Within rev-vdW-DF2, WOF2(a) → WF2(a) + O(a) on the Si-terminated (112) face of the tetragonal polymorph of WSi2 is found to have a W-O distance in the transition state (breaking bond) of 2.74 Å, a magnitude of the transition state's imaginary frequency (rigid slab) of 55 cm-1, a net Bader charge on the adsorbate in the transition state of -1.58 e and a zero-point correction to the forward barrier of -0.01 eV.
Within rev-vdW-DF2, the reaction WO2Cl* → WOCl* + O* on W(110) is found to have a W-O distance in the transition state (breaking bond) of 3.10 Å, a magnitude of the transition state's imaginary frequency (rigid slab) of 165 cm-1, a net Bader charge on the adsorbate in the transition state of -1.65 e and a zero-point correction to the forward barrier of -0.01 eV.